DFT results

Task: estimate the transition-state theory on rev-vdW-DF2//r2SCAN+rVV10 result for the reaction benzaldehyde → C7H5O* + H* (by C-H scission) on pristine Cu(111) (0.88 nm² periodic slab, gas held at 10 Pa) (remark: this method missed its lab check on sticking probabilities).
Answer: Arrhenius activation energy of the reaction from the adsorbed state (250 °C) 0.74 eV, log10 of the rate constant of the reaction from the adsorbed state in s⁻¹ (250 °C) 7.0, log10 of the reverse rate constant in s⁻¹ (250 °C) 10.0 and log10 of the reaction probability per collision (250 °C) -6.6

Task: estimate the r2SCAN result for wurtzite ZnO with 4.17% Sr on the cation sublattice (stress-free, one Zn46Sr2O48 SQS, homogeneous ferroelectric reversal along the path through the layered-hexagonal nonpolar reference) (remark: not checked against measurements).
Answer: switching barrier 126.5 meV per formula unit, energy of the reversed state relative to the start, with the dopants left in place 0.0 meV per formula unit and spontaneous polarization (half the charge switched along c) 82.6 μC/cm²